r2SCAN, with independent particles predicts that Ag2Ba6Zn [Fmmm, orthorhombic] has an Im(ñ) of the film at 248 nm of 1.40 and a film n at 248 nm of 1.04.

r2SCAN with the gap of HSE06, with independent particles gives CaIrO6Sr3 [R-3c, rhombohedral] an Im(ñ) of the film at 248 nm of 0.29 and a film n at 248 nm of 2.11.

r2SCAN+D4, with independent particles gives As8Se3 [R-3m, rhombohedral] an Im(ñ) of the film at 248 nm of 2.87 and a film n at 248 nm of 1.36.

r2SCAN, with independent particles gives FeSb2O6 [P42/mnm] an Im(ñ) of the film at 248 nm of 0.63 and a film n at 248 nm of 2.19.